formula  case  functional  remark  axial ¹⁸⁹Os hyperfine coupling b (A∥ = a + 2b) [MHz]
w-aluminium nitride  Os_Al center, charge +2, spin 1/2, about Cs symmetry, nucleus: Os with 4 N at 1.87 to 2.01 Å, part of the defect and with the most spin  r2SCAN on HSE06 geometries  transition-metal guests' couplings missed their lab check; the orbital term is left out, and may be large; the isotropic part lacks core polarization; in a test radical the isotropic part was over 25% off the all-electron value  -61.3